Calculated properties

hydrogen-terminated diamond(100) (2×1), a single H on every dimer atom, after 2.0 HF per nm² have adsorbed (periodic surface cell, 1.01 nm² in area) was studied in rev-vdW-DF2//r²SCAN+rVV10 (remark: a rebuilt layer, which a real surface needn't reach; r2SCAN+rVV10 missed its lab check on level shifts), where its change in the vacuum level from the unmodified surface, with potentials aligned deep in the slab equals 0.73 eV.
the splitting of adsorbed H2 into 2 adsorbed hydrogen atoms on the iridium (211) surface carrying 1.8 CH2CHCH2 species per square nanometer (slab area 1.09 × 10⁻¹⁴ cm² per cell) was studied in rev-vdW-DF2 (remark: this method missed its lab check on clean surfaces' barriers; the saddle is mainly another motion than the bond's breaking), where its transition-state energy relative to the separately adsorbed products equals 1.62 eV and its ETS relative to the gas-phase reactant equals 0.12 eV.
The recoil ejection of F from the surface of amorphous HfO2 with 6.7 OH per 100 Å², then with 3.3 OH per 100 Å² replaced by F (T = 0 K, cell area A = 1.19 nm², outward recoil ⊥ surface, F bound to 2 substrate Hf atoms, height −1.93 Å relative to the topmost atom) was studied in r²SCAN molecular dynamics (remark: not checked against measurements; a learned potential made the glass), where its est. post-escape outward K.E. of F (recoil energy 10.98 eV) equals 1.68 eV.
A nearest-neighbor V_{Si}–B_{Si} pair in 3C-SiC (most favourable atomic arrangement for each defect charge) was studied in DD-r²SCAN (remark: the spin is unsure; the pair may not be bound; not checked against measurements), where its E(-1/-2) - E_VBM equals 2.02 eV, its pressure coefficient of the (-1/-2) transition level relative to the valence band maximum equals -4 meV/GPa and its pressure dependence of the (-1/-2) level depth below EC, d(EC − ET)/dP equals 2 meV/GPa.
Re_Ta in a-Ta4N (avg. over sites) was studied in r²SCAN (remark: a learned potential made the glass), where its Bader partial charge of rhenium equals -0.94 e, its VB(Re) equals 20.6 Å³, its magnetic moment of Re equals 0 μB and its NN distance around Re equals 2.15 Å.
Within r²SCAN, a vacancy on the Ga site near the interface of HfO2 and GaAs (110) (1.1 Å into the GaAs from interface 2, the lower (110) face of GaAs against HfO2, site bonded to 3 As + 1 O) (remark: one site in one model; includes a wider rearrangement of the stack; the defect moves or rebonds away from this site; not converged with the cell's size; the same calculation in HSE06 missed its lab check) is found to have a -1/-3 trap level above the GaAs valence band edge of 0.65 eV.
the second TS for breaking the Ge-Ge bond of GeH2(GeH3)-GeH3 (model cluster for germanium) by HF2⁻ in water (no further explicit waters, etchant at 1 mol/L, direct path with no adduct; at this point: H transfer) was studied in ωB97M-V/SMD//B3LYP-D4, where its Ge-Ge Wiberg bond order (bond to the leaving group) equals 0.03, its intrinsic atomic orbital partial charge on the central germanium atom equals 0.73 e and its IAO charge q(Ge) of the leaving atom equals -0.04 e.
A nearest-neighbor Si_{La}–F_{O} pair in hexagonal La2O3 (space group P-3m1) (charge 0, at a 4-fold site of O, C1 but nearly Cs symmetry, atom: the defect's Si, with 3 O as neighbours) was studied in r²SCAN, where its on-site force constant along the stiffest axis (all other atoms fixed) equals 23.3 eV/Å², its second-largest eigenvalue of the single-atom Hessian (all other atoms frozen) equals 21.7 eV/Å² and its self-force constant along the softest principal axis with the rest of the lattice frozen equals 13.9 eV/Å².
Within RPBE, H diffusion along the coincidence interface of Mo(001) with TiN(001) (commensurate 8:9 interface supercell, rotated 45°, TiN strained -0.7%/-0.7%) (remark: the same calculation in r2SCAN missed its lab check; an idealized interface) is found to have an activation energy for diffusion along [010] (including any defect formation energy) of 0.47 eV, an activation energy for diffusion along [-100] (including any defect formation energy) of 0.47 eV, an activation energy in the easiest direction minus the bulk value of 0.31 eV and a ΔQ + E_seg for the direction of lowest activation energy, with ΔQ = Qgb − Q_bulk of -0.40 eV.
Within ωB97M-V/SMD//B3LYP-D4, the H2C2O4-mediated scission of the Al–N bond of the AlN cluster model Al(OH)2(H2O)-NHAl(OH)2(H2O) in water (microsolvated by 3 extra waters, 1 mol/L etchant, metal binds the entering ligand first) (remark: this method missed its lab check; the metal has fewer neighbors than in many solids, so may react far more easily than its film; the metal may hold too few waters; ωB97M-V's barriers on metals are below measured ones; forms with a further bridge, which can be much lower, were left out) is found to have a Gibbs energy of activation at 25 °C taken as the largest increase from the reactants or any preceding minimum of 72.4 kJ mol⁻¹ and a log10 k (Eyring, per bond, k in s⁻¹, 25 °C, 1 M etchant) of 0.1.
Within rev-vdW-DF2, PtSSe (Se-Pt-S from the top) on PtS2 halfway between AbC AbC and AbC BcA stacking (atomic planes listed from the bottom, A/B/C for anions, layers strained to share one in-plane unit cell) (remark: not checked against measurements) is found to have an out-of-plane potential difference (top minus bottom, in vacuum) of 690.3 mV.
the Ge-Ge bond of the germanium cluster model GeH(GeH3)2-GeH3 undergoing oxidation by H2O2 plus F⁻ in aqueous solution (one-step oxidation mechanism, with 3 additional explicit waters, etchant as a preformed complex at 1 M) was studied in r²SCAN-D4/SMD//B3LYP-D4 (remark: this method missed its lab check; ωB97M-V's barriers for Ge and SiGe are far above those from measured etch rates), where its Gibbs energy of activation at 25 °C taken as the largest increase from the reactants or any preceding minimum equals 122.8 kJ mol⁻¹ and its per-bond log10 TST rate (rate in s⁻¹) for 1 M preassociated etchant at T = 25 °C equals -8.7.
near-interface C_O in an a-SiO2/a-InGaZnO4 stack (4.0 Å deep in a-InGaZnO4, measured from interface 1) was studied in TASK (remark: one site in one model; the glass itself may hold the carrier; includes a wider rearrangement of the stack; an unsure charge correction; the same calculation in HSE06 missed its lab check), where its ε(+6/+4) − E_VBM, a-InGaZnO4 equals 1.50 eV.
A nearest-neighbor Fe_{Ga}–Ca_{Ga} pair in alpha-GaN (charge 0, spin 2, about Cs symmetry, nucleus: Ga with 4 N at 1.94 to 1.97 Å, 3.16 Å from the atom with the most spin, mean of 2 alike) was studied in DD-PBE0 on HSE06 geometries, where its ⁶⁹Ga quadrupole coupling constant equals 7.88 MHz and its N↑ − N↓ in the atom's Voronoi cell equals 0.009 electrons.
The point defect B_{O} in MgO (space group Fm-3m) (neutral defect with 3 unpaired electrons, concentration 1 × 10²⁰ cm⁻³) was studied in PBEsol (partly with r²SCAN force constants) + T-matrix and Boltzmann transport (remark: the same calculation in r2SCAN missed its lab check; leaves out scattering by the defect's spin or reorientation), where its lattice thermal conductivity reduction at 300 K equals 15 % and its Δ(1/κ) at 300 K equals 3.4 m K/kW.
The point defect Au_{Al} in Y3Al5O12 garnet (24d site, 4-fold O coordination, mean distance 1.77 Å) was studied in r²SCAN with HSE06 band edges (remark: not converged with the cell's size; spin-orbit coupling matters here, and is left out; less sure for a partly filled d or f shell; a charge may not be stable; an unsure finite-size correction; the carriers may be the host's own; the host's gap may be too narrow), where its E(+3/+2) - E_VBM equals 0.00 eV and its E_CBM - E(+3/+2) equals 6.25 eV.